Computed values

HSE06, on the structure from r²SCAN+U gives FeVMoO7 (space group No. 2) an optical dielectric constant of 4.00.

r²SCAN+U predicts that ZnCrF5 (space group No. 15) has a ΔEf of -2.80 eV per atom.

r2SCAN predicts that NiZnAl4 (space group No. 124) has a K0 of 104 GPa.

r2SCAN predicts that the π-ErBO3(30-1) surface has a surface energy per unit area of 1.04 J/m^2.

r2SCAN predicts that the Mn8Rh(211) surface (space group No. 139) has a surface energy per unit area of 1.88 J/m^2.

Experimentally, GdCo2 (Fd-3m) has a saturation magnetisation of 0.503 T (MgCu2 type, 298 K). r2SCAN gives cubic Laves phase GdCo2 a largest atom-resolved magnetic moment of 7.41 μ_B, a saturation magnetisation μ_0M_s of 1.27 T, a modulus of the electron spin polarization P(EF) of 77 % and a min(E_non-FM) − EFM of -119 meV per magnetic atom.

Boltzmann equation in r²SCAN predicts that Sc6MoO12 (space group R-3) has a r2SCAN BTE coherent share of κ_lat at 300 K of 18.56 %, a κL anisotropy (max/min) at 300 K from the r²SCAN phonon BTE of 1.37, a minimum over directions of the r2SCAN lattice thermal conductivity (LTC) at 300 K of 4.40 W m-1 K-1, a mean ratio of phonon line width to phonon frequency at 300 K (DFT-BTE, r2SCAN) of 3.36 % and a direction-averaged lattice contribution to the thermal conductivity at 300 K from Boltzmann transport theory at the r2SCAN level of 4.95 W m-1 K-1.

r2SCAN gives the ordered Mg0.25Zn0.75O(010) surface (space group No. 8) a surface energy per unit area of 1.26 J/m^2.

HSE06 gives Ag2CdSiTe4 (space group No. 82) a theoretical Eg of 1.44 eV.

r²SCAN with independent particles and HSE06's gap, at long wavelengths gives La2Zn2O5 (space group No. 62) (gap: HSE06, wavelength: 589, thickness: 500) a zero-frequency IPA refractive index n(0) of 2.02 and a Δn(ω→0) in the IPA of 0.033.

r2SCAN predicts that Zr3B4 (space group No. 71) (remark: the magnetic order is undecided) has a largest atom-resolved magnetic moment of 0.04 μ_B, a saturation magnetisation μ_0M_s of 0.03 T, a modulus of the electron spin polarization P(EF) of 29 % and a min(E_non-FM) − EFM of 1 meV per magnetic atom.

HSEsol predicts that Ba2CdAsP (space group No. 36) has a theoretical minimum direct band gap of 1.10 eV, a theoretical energy gap including spin-orbit interaction of 1.07 eV, a mass density of 5.35 g/cc and an E_hull (compound itself excluded from the hull) of -4 meV per atom.